At the r²SCAN+rVV10 level, Mn<sub>3</sub>GeS<sub>7</sub> (space group P1, no. 1) shows a field gradient Vzz (Ge) of 2.02 ×10²¹ V/m², a field gradient's asymmetry (Ge) of 0.98, a quadrupole coupling size (Ge) of 9.56 MHz and a highest NQR line (Ge) of 1.46 MHz.
According to r2SCAN, Y3Pd4Ga2 (space group C2/m) has a plasma frequency of 3.77 eV, a rms Fermi velocity of 4.07 ×10⁵ m/s, a resistivity times mean free path of 15.6 ×10⁻¹⁶ Ω m², a lowest plasma frequency of 2.47 eV, a highest plasma frequency of 4.75 eV and a resistivity times mean free path along best axis of 10.2 ×10⁻¹⁶ Ω m².
At the HSE06 level, MoPr<sub>2</sub>B<sub>2</sub>O<sub>9</sub> (space group P-1, no. 2) (remark: 4f levels left out) shows a calculated band gap of 4.74 eV.
According to r2SCAN, PuTl<sub>2</sub>Li<sub>2</sub>S<sub>4</sub> (space group C2/m, no. 12) has a magnetisation of 0.22 T.
According to r2SCAN, Mo<sub>2</sub>WTa<sub>2</sub>Si<sub>3</sub> (space group Ibam, no. 72) has a bulk modulus of 249 GPa.
At the r²SCAN+rVV10 level, Tl3Ce3PuS8 (space group R-3m) shows a volume of 29.1 Å³/atom.
According to r2SCAN, MgNbRuIn (space group F-43m) has an energy above hull of 70 meV/atom, a cohesive energy of 4.39 eV/atom and a density of 8.21 g/cm³.
According to r²SCAN+rVV10, ScOCl (space group Pmmn, no. 59) has a mean Bader basin volume (Sc) of 8.9 Å³, a mean Bader basin volume (O) of 14.2 Å³ and a mean Bader basin volume (Cl) of 32.0 Å³.
At the r²SCAN+rVV10 level, IrIn<sub>6</sub>Se<sub>2</sub>S (space group P1, no. 1) shows a formation energy of -0.38 eV/atom.
At the r2SCAN level, In<sub>2</sub>Ni<sub>6</sub>Sc<sub>3</sub> (space group Im-3m, no. 229) shows a plasma frequency of 2.15 eV, a rms Fermi velocity of 2.19 ×10⁵ m/s and a resistivity times mean free path of 25.4 ×10⁻¹⁶ Ω m².
At the r²SCAN+rVV10 level, SnMgAg<sub>2</sub>Se<sub>4</sub> (space group I-42m, no. 121) shows a bulk over shear modulus of 4.42, a longitudinal sound speed of 3.60 km/s, a transverse sound speed of 1.50 km/s, a mean sound speed of 1.70 km/s, a Debye temperature of 169 K and a minimum lattice thermal conductivity of 0.41 W/(m K).
According to r²SCAN+rVV10, Sr2MnGeSe5 (space group Cmc21) has a largest spin moment within a sphere of 4.29 μB and a best other order less best altermagnet of -2.7 meV per magnetic atom.